Task: estimate the PBEsol on HSE06 geometries result for Y on Ge's site in alpha-quartz GeO2 (space group P3121) (charge 0, spin 1/2, about C1 symmetry, nucleus: Ge with 4 O at 1.74 Å, 3.69 Å from the atom with the most spin) (remark: a lower, rearranged state exists; the sign means little, as η is near 1).
Answer: quadrupole coupling eQVzz/h of ⁷³Ge 9.53 MHz

Q: What does DD-PBE0 on HSE06 geometries give for gallium-site beryllium complexed with gallium-site germanium in β-Ga2O3 (charge +1, spin 1/2, on the Ga site with 4 O at a mean 1.84 Å and the Ga site with 4 O at a mean 1.84 Å, about C1 symmetry, nucleus: Ge with 4 O at 1.76 to 1.78 Å, part of the defect, 3.35 Å from the atom with the most spin)?
A: The quadrupole coupling eQVzz/h of ⁷³Ge is -27.8 MHz and the net spin on the atom (in its Voronoi cell) is 0.000 electrons.

Task: estimate the r²SCAN on HSE06 geometries result for Ge on Si's site next to Si on N's site in β-Si3N4 (space group P63/m) (charge +2, spin 1/2, on the N site with 3 Si at a mean 1.74 Å, about Cs symmetry, nucleus: Ge with 5 N at 2.50 to 2.87 Å and 3 Si at 2.50 to 2.83 Å, part of the defect and with the most spin).
Answer: quadrupole coupling eQVzz/h of ⁷³Ge -96.2 MHz and net spin on the atom (in its Voronoi cell) 0.283 electrons

Task: estimate the HSE06 result for aluminum-site calcium complexed with aluminum-site germanium in wurtzite AlN (space group P63mc) (charge +1, spin 1/2, about C1 symmetry, nucleus: Ge with 4 N at 1.81 to 1.88 Å, part of the defect, 5.25 Å from the atom with the most spin).
Answer: quadrupole coupling eQVzz/h of ⁷³Ge 19.1 MHz, field-gradient asymmetry η 0.52 and net spin on the atom (in its Voronoi cell) 0.000 electrons

Task: estimate the HSE06 result for oxygen-site carbon complexed with zirconium-site germanium in m-ZrO2 (charge +1, spin 1/2, on the O site with 4 Zr at a mean 2.21 Å, about C1 symmetry, nucleus: Ge with 3 O at 1.78 to 1.81 Å and 1 C at 1.90 Å, part of the defect, 1.9 Å from the atom with the most spin) (remark: this charge is never the stable one).
Answer: quadrupole coupling eQVzz/h of ⁷³Ge 80.0 MHz, field-gradient asymmetry η 0.22, net spin on the atom (in its Voronoi cell) 0.012 electrons, net s spin on the atom (in its PAW sphere) -0.008 electrons and net d spin on the atom (in its PAW sphere) 0.009 electrons